Formula; Space group; System; Theory; Remark; E_form [eV]
Ge₃SSeTe; Cm; neutral sulfur-on-selenium antisite defect, relative to the pure elements, supercell of 24 atoms; r²SCAN; doubtful: it includes the strain energy of another functional's geometry; -0.05
Ga8P5As3; P1; neutral Ga vacancy (site 1 of 8), 32-atom cell, from the pure elements; LDA; doubtful: it includes the strain energy of another functional's geometry; 4.27
Sr2Pt4PdGa3; P-4m2; neutral Pt vacancy (site 3 of 3), 30-atom cell, from the pure elements; PBEsol; -; 0.81
YCu₂Sb₂S₂O₄; I4/mmm; neutral vacancy on the antimony sublattice, relative to the pure elements, supercell of 44 atoms; rVV10; -; 3.03